Calculated properties

crystal	symmetry	case	method	remark	result
PbGe₃Si₂N₈	R3m	-	PBEsol	without LO-TO splitting	highest optical phonon frequency at Γ 924 cm-1
diamond cubic Sn	-	+1.5% equibiaxial strain in (001)	r2SCAN+D3(BJ)	-	mean density of states in a window of roughly ±0.2 eV centred on EF 0.033 states/eV per atom; strain energy 3.168 meV/atom; mean in-plane stress (negative in compression) 0.996 GPa
AlVO₄	F-43m	-	HSE06	-	frequency of the lowest Γ-point optical mode (negative values denote imaginary frequencies) 24.62 cm-1
AlIn₃N₂PAs	P1	-2% axial strain in the [001] direction	PBEsol	without LO-TO splitting	highest optical phonon frequency at Γ 658 cm-1
NaCaLaF6	P3	-	HSE06	-	formation energy -3.92 eV/atom
Li₂ScTlS₂Se₂	P1	-	PET-MAD-S 1.6 (machine-learned potential)	-	cell volume per atom 25.0 Å^3/atom
ordered SrZn₀.₅Cd₀.₅OS	Cm	-	PBEsol	-	cell volume per atom 20.3 Å^3/atom
Sc₅InGaN₇	R3m	-	r2SCAN	-	frequency of the lowest Γ-point optical mode (negative values denote imaginary frequencies) 74.95 cm-1; average lattice thermal conductivity at 300 K 8.298 W/(m K); lattice contribution to the thermal conductivity normal to the c axis at 300 K 9.689 W/(m K); κl,avg (300 K, no isotope scattering) 8.317 W/(m K)
TiAlO₃	R-3	+0.5% equibiaxial strain in (0001)	MACE-MPA-0 (machine-learned potential)	without LO-TO splitting	highest optical phonon frequency at Γ 685 cm-1
Mg₃PI₃	Pm	-	r2SCAN	-	theoretical density 3.314 g/cc; average nearest-neighbour interatomic distance 2.610 Å; lattice constant a 7.205 Å; lattice parameter b 4.386 Å; lattice parameter c 7.684 Å; β angle of the conventional unit cell 90.10 °
ordered Ga₂Te₁.₅S₀.₅Se	Cm	-	PET-OMat-S (machine-learned potential)	doubtful: the cell and its end members may not have kept one structure	formation energy referenced to the I41md phases of Ga₂S₂Se and Ga₂Te₂Se 4.857 meV/atom
SrBaAsCl	R3m	-	PET-OMat-S (machine-learned potential)	-	Voigt–Reuss–Hill shear modulus 13.91 GPa; modulus of elasticity (Hill average) 35.35 GPa; elastic constant C11 51.03 GPa; elastic constant C12 18.42 GPa; elastic constant C13 14.88 GPa; elastic constant C33 36.45 GPa
YHfNi	P4/nmm	-	LDA	-	calculated band gap Eg 0.00 eV
CsSiTe₃	P-1	-	PBEsol	-	bulk modulus B0 13 GPa
ordered Ge₀.₅Si₀.₅O₂	Cmmm	-	PBEsol	-	cell volume per atom 8.7 Å^3/atom
HfZrCN	R3m	-	r2SCAN	-	ρ(300 K) 12.1 μΩ-cm